Calculated properties

| compound | case | method | remark | result |
|---|---|---|---|---|
| the aqueous cleavage of the Ge-F bond of Ge(OH)3-F by H3PO4 | 3 further explicit waters, etchant at 1 mol/L, associative path | ωB97M-V/C-PCM//B3LYP-D4 | this method missed its lab check; the change with temperature is unreliable | log10 of the Eyring rate per bond in s⁻¹ (80 °C, 1 mol/L of etchant) 6.1; log10 of the Eyring rate per bond in s⁻¹ (160 °C, 1 mol/L of etchant) 5.3 |
| the aqueous oxidation of the Ge-H bond of GeH(SiH3)(OH)-H (a cluster model of SiGe) by H2O2 | 3 further explicit waters, etchant at 1 mol/L, one-step oxidation | ωB97M-V/C-PCM//B3LYP-D4 | this method missed its lab check; the change with temperature is unreliable; B3LYP-D4 and ωB97M-V disagree, so the saddle may be misplaced; probably too high, as this functional overestimates saddles with a long O-O bond; ωB97M-V's barriers for Ge and SiGe are far above those from measured etch rates | log10 of the Eyring rate per bond in s⁻¹ (80 °C, 1 mol/L of etchant) -12.6 |
| Si-H bond cleavage in Si(SiH$_3$)F$_2$-H (Si cluster model) by aqueous HF | explicit solvation by 3 further H2O, 1 mol dm⁻³ etchant, by an associative mechanism | PBE0-D3(BJ)/SMD//B3LYP-D4 | this method missed its lab check; the change with temperature is unreliable | log10 of the Eyring rate per bond in s⁻¹ (80 °C, 1 mol/L of etchant) 4.8 |
| Si–N bond cleavage by OH⁻ at Si(NH$_2$)$_2$-NH in the Si(NH$_2$)$_2$NH(SiH$_2$NH) ring (silicon nitride cluster model) in aqueous solution | explicit solvation by 3 further H2O, 1 mol dm⁻³ etchant, by an associative mechanism | PBE0-D3(BJ)/SMD//B3LYP-D4 | this method missed its lab check; the change with temperature is unreliable; ωB97M-V's Si-N barriers are far below those from measured etch rates | log10 of the Eyring rate per bond in s⁻¹ (80 °C, 1 mol/L of etchant) 2.8 |
| aqueous-phase Si–O bond scission via O-attack of NH$_2$OH on the SiO$_2$ model cluster Si(OH)$_2$F-OSiH$_3$ | explicit solvation by 3 further H2O, 1 mol dm⁻³ etchant, by an associative mechanism | DLPNO-CCSD(T)/CBS//B3LYP-D4 plus ωB97M-V/SMD solvation | this method missed its lab check; the change with temperature is unreliable | log10 of the Eyring rate per bond in s⁻¹ (80 °C, 1 mol/L of etchant) -0.8 |
| Sn-O scission by HF(aq) in Sn(OH)$_3$-OSn(OH)$_2$CH$_3$ (Sn-oxo resist cluster model) | 3 extra explicit H2O, [etchant] = 1 M, incoming ligand coordinates to the metal first | LC-ωPBE-D3(BJ)/SMD//B3LYP-D4 | this method missed its lab check; the change with temperature is unreliable; rough, as its top isn't a saddle; the metal has fewer neighbors than in many solids, so may react far more easily than its film; the metal may hold too few waters; ωB97M-V's barriers on metals are below measured ones; forms with a further bridge, which can be much lower, were left out | log10 of the Eyring rate per bond in s⁻¹ (80 °C, 1 mol/L of etchant) 7.4 |
| Si–O bond cleavage in Si(OSiH$_3$)$_2$(OH)-OSiH$_3$ (SiO$_2$ cluster model) by HF with acetic acid in aqueous solution | with 3 extra water molecules treated explicitly, 1 mol L⁻¹ preassembled etchant, via an associative pathway | LC-ωPBE-D3(BJ)/SMD//B3LYP-D4 | this method missed its lab check; the change with temperature is unreliable | log10 of the Eyring rate per bond in s⁻¹ (80 °C, 1 mol/L of preassociated etchant) 2.8 |
| cleavage of the B–O bond in the borosilicate glass model cluster B(OH)$_2$-OSi(OH)$_3$ by aqueous NH$_3$ | explicit solvation by 3 further H2O, 1 mol dm⁻³ etchant, by an associative mechanism | LC-ωPBE-D3(BJ)/SMD//B3LYP-D4 | this method missed its lab check; the change with temperature is unreliable | log10 of the Eyring rate per bond in s⁻¹ (80 °C, 1 mol/L of etchant) -3.1 |
| the aqueous cleavage of the Si-O bond of Si(CH3)3-OSiH3 (a cluster model of a low-k organosilicate) by HF with HCl | 3 further explicit waters, etchant at 1 mol/L, its parts already together, direct path with no adduct | ωB97M-V/C-PCM//B3LYP-D4 | this method missed its lab check; the change with temperature is unreliable | log10 of the Eyring rate per bond in s⁻¹ (80 °C, 1 mol/L of preassociated etchant) -0.5 |
| aqueous cleavage of the Ti-N bond of Ti(OH)3-NHTi(OH)3 (a cluster model of the oxidised surface of a nitride of Ti) by acetic acid | 3 extra explicit H2O, [etchant] = 1 M, incoming ligand coordinates to the metal first | ωB97M-V/C-PCM//B3LYP-D4 | this method missed its lab check; the change with temperature is unreliable; a lower path may exist; the metal has fewer neighbors than in many solids, so may react far more easily than its film; the metal may hold too few waters; ωB97M-V's barriers on metals are below measured ones; forms with a further bridge, which can be much lower, were left out | log10 of the Eyring rate per bond in s⁻¹ (80 °C, 1 mol/L of etchant) 10.5 |
| breaking of the Si-Ge bond in a cluster model of SiGe, SiH(OH)$_2$-GeH$_3$, on reaction with HF$_2$⁻ in the aqueous phase | explicit solvation by 3 further H2O, 1 mol dm⁻³ etchant, by an associative mechanism | PBE0-D3(BJ)/SMD//B3LYP-D4 | this method missed its lab check; the change with temperature is unreliable; ωB97M-V's barriers for Ge and SiGe are far above those from measured etch rates | log10 of the Eyring rate per bond in s⁻¹ (80 °C, 1 mol/L of etchant) 3.8 |
| the aqueous cleavage of the Si-N bond of Si(NHSiH3)2(NH2)-NH2 (a cluster model of silicon nitride) by water (helped by H3PO4) | 3 further explicit waters, etchant at 1 mol/L, associative path | LC-ωPBE-D3(BJ)/SMD//B3LYP-D4 | this method missed its lab check; the change with temperature is unreliable; ωB97M-V's Si-N barriers are far below those from measured etch rates | log10 of the Eyring rate per bond in s⁻¹ (80 °C, 1 mol/L of etchant) 1.8; log10 of the Eyring rate per bond in s⁻¹ (160 °C, 1 mol/L of etchant) 4.0 |
| aqueous wet-etch step in which water, with help from H$_2$SO$_4$, breaks the Si-O bond of the low-k OSG model Si(OSiH$_3$)$_2$(CH$_3$)-OSiH$_3$ | with 3 extra water molecules treated explicitly, 1 mol L⁻¹ preassembled etchant, via an associative pathway | r2SCAN-D4/SMD//B3LYP-D4 | this method missed its lab check; the change with temperature is unreliable | log10 of the Eyring rate per bond in s⁻¹ (80 °C, 1 mol/L of preassociated etchant) -1.8; log10 of the Eyring rate per bond in s⁻¹ (160 °C, 1 mol/L of preassociated etchant) -0.9 |
| Si–Si bond breaking by HCl attack on Si(SiH$_3$)(OH)$_2$-SiH$_3$ in water (cluster model for Si) | with 3 extra waters treated explicitly, 1 mol L⁻¹ preassembled etchant, direct pathway involving no adduct | LC-ωPBE-D3(BJ)/SMD//B3LYP-D4 | this method missed its lab check; the change with temperature is unreliable | log10 of the Eyring rate per bond in s⁻¹ (80 °C, 1 mol/L of preassociated etchant) -6.1 |
| aqueous Si–N bond cleavage in Si(NH$_2$)$_3$-NHSi(NH$_2$)$_3$ (Si3N4 cluster model) by H2O with the assistance of H$_3$PO$_4$ | explicit solvation by 3 further H2O, 1 mol dm⁻³ etchant, by an associative mechanism | ωB97M-V/C-PCM//B3LYP-D4 | this method missed its lab check; the change with temperature is unreliable; probably overstates the barrier, as another protonated group would leave first; ωB97M-V's Si-N barriers are far below those from measured etch rates | log10 of the Eyring rate per bond in s⁻¹ (80 °C, 1 mol/L of etchant) 7.3; log10 of the Eyring rate per bond in s⁻¹ (160 °C, 1 mol/L of etchant) 6.7 |
| aqueous cleavage of the Si-O bond of Si(CH3)-O at a corner of the cage Si4O6, whose other corners bear H (a cluster model of a low-k organosilicate) by H3PO4 | explicit solvation by 3 further H2O, 1 mol dm⁻³ etchant, by an associative mechanism | r2SCAN-D4/SMD//B3LYP-D4 | this method missed its lab check; the change with temperature is unreliable | log10 of the Eyring rate per bond in s⁻¹ (80 °C, 1 mol/L of etchant) 1.9; log10 of the Eyring rate per bond in s⁻¹ (160 °C, 1 mol/L of etchant) 1.9 |